DFT results

| crystal | theory | remark | log10 of the forward rate constant in s⁻¹ at 200 °C, per site at unit coverages | log10 of the forward rate constant in s⁻¹ at 300 °C, per site at unit coverages | log10 of the forward rate constant in s⁻¹ at 400 °C, per site at unit coverages | log₁₀(k_−1/s⁻¹), reverse step, per site with θ = 1 for each reacting adsorbate, T = 300 °C |
|---|---|---|---|---|---|---|
| elementary step Ru(CH2CHCH2)2* + H* → Ru(CH2CHCH2)* + CH3CHCH2* on Ru(0001) | harmonic transition-state theory on rev-vdW-DF2 | this method missed its lab check on barriers; the barrier may be far too high, as the path may not begin at the reactant's lowest pose | -3.8 | -0.7 | 1.5 | 1.6 |